Task: estimate the vdW-DF3-opt1 result for La₃N₂ (R3̄m) (same cell size and shape as Y₃N₂).
Answer: calculated VBM–CBM gap 0.00 eV

Q: What does r2SCAN-L give for InAlGe₂ (P4/mmm) (same cell size and shape as InAlSn₂)?
A: The calculated VBM–CBM gap is 0.00 eV.

Q: What does HSE06 give for BSi₂P (I4̄2d) (under uniaxial strain of +2.4% in the [100] direction)?
A: The calculated VBM–CBM gap is 0.91 eV.

Q: What does LAK give for AlB2-type zirconium diboride (under uniaxial strain of -2.4% in the [11̄00] direction)?
A: The calculated VBM–CBM gap is 0.00 eV.

Q: What does r2SCAN give for Cs₂HgSnSe₄ (I4̄)?
A: The calculated VBM–CBM gap is 1.28 eV.

Task: estimate the r2SCAN+SOC result for InSc₂Hf (P4/mmm).
Answer: calculated VBM–CBM gap 0.00 eV

Task: estimate the HISS+SOC result for MgZn₃Se₄ (P4̄3m).
Answer: calculated VBM–CBM gap 2.94 eV

Q: What does DD-RSH-CAM give for ScGaAl₂N₄ (Pmm2)?
A: The calculated VBM–CBM gap is 4.52 eV.

Q: What does PBEsol give for CsKAuP (P2₁/m)?
A: The calculated VBM–CBM gap is 0.77 eV.

Q: What does RS-DDH give for SrLi₂GeS₂Se₂ (C2) (-2% (001) biaxial strain)?
A: The calculated VBM–CBM gap is 3.01 eV.

In experiments on unstrained SiC (2H, P63mc), the band gap is 3.3 eV (298 K, indirect, approximate).
Q: What does B1WC give for 2H-SiC (P63mc) (-1.6% uniaxial strain along [1-100])?
A: The calculated VBM–CBM gap is 3.02 eV.

Q: What does SG4 give for Fr₂RbH₃ (I4/mmm) ((100) in-plane biaxial strain of -3%, no out-of-plane cell relaxation)?
A: The calculated VBM–CBM gap is 1.87 eV.

Q: What does r2SCAN+rVV10 give for BaMg₄Ga₂Si (P4/mmm)?
A: The calculated VBM–CBM gap is 0.00 eV.

Q: What does HSE06 give for LiYS2 (R-3m)?
A: The calculated VBM–CBM gap is 2.89 eV.

Q: What does HSE06 give for InGa6P7 (Imm2)?
A: The calculated VBM–CBM gap is 2.17 eV.

Measurements on Mg0.5Zn0.5O (alloy) find a band gap of 4.5 eV (film).
Q: What does HSE06 give for MgZnO₂ (I4̄2d)?
A: The calculated VBM–CBM gap is 3.75 eV.